According to r2SCAN+rVV10, the (103) surface of MgBeSe2 (I-42d) has a surface energy of 0.8 J m-2.